Computed values

Within BEEF-vdW, Os2SrO6 in P-31m, no. 162 (remark: doubtful: differences from other cells or methods may come from unequal k-meshes, smearings or other settings; without LO-TO splitting) is found to have a top zone-centre optical mode of 635 1/cm.

Within HSE03, La2CaTe3 in P-3m1, no. 164 (sheared by +1.8% between the [0001] and [1-100] axes) is found to have a lowest ω_opt(Γ) (< 0 if imaginary) of 69.40 1/cm.

Within r²SCAN, ZnPt5 in C2/m is found to have a DOS near E_F (about ±0.2 eV) of 0.968 states/eV per atom.

Within r²SCAN, In3Pd2Cu in P4/mmm, no. 123 is found to have a calculated density of 9.984 g/cm3, a nearest-neighbor distance averaged over all atoms of 2.812 Å, a lattice parameter along the a axis of 3.311 Å, a unit cell dimension c of 9.419 Å and an average distance from the Cu site to its 8 nearest neighbors of 2.799 Å.